First-principles data

compound, space group, system, method, remark, specific surface energy [J/m^2]
tetragonal La15AuO24, I4/m, (111)-oriented surface, r2SCAN, perhaps lowered by a distortion, 0.8
monoclinic Mo3Ga3Si2As, C2, (201)-oriented surface, r2SCAN+rVV10, -, 2.0
tetragonal CuMg2AlTe4, I-4, (102)-oriented surface, r2SCAN+rVV10, -, 0.5
rhombohedral Y2Ni2S, R-3m, (0001)-oriented surface, PBEsol, -, 1.2